A surface Ni atom (bonded to H and 5 Si, and to Si of the adsorbate; 0.1 Å above the adsorbate-free surface's top heavy atom) beside intact adsorbed SiH2(NHtBu)2 on clean (010) face of orthorhombic NiSi (Pnma, shortest axis b) (adsorbed at a surface density of 0.44 × 10¹⁴ per cm²) was studied in r²SCAN ΔSCF on r²SCAN+rVV10 geometries (remark: its lab check passed, but had no case like this; the thin slab distorts; the surface is metastable, as it has a lower form), where its ΔE$_B$(Ni 2p3/2) relative to the substrate line equals -0.28 eV, its initial-state component of the Ni 2p3/2 binding energy shift with respect to the substrate line equals -0.11 eV and its final-state contribution to the Ni 2p3/2 core-level shift relative to the substrate peak equals -0.17 eV.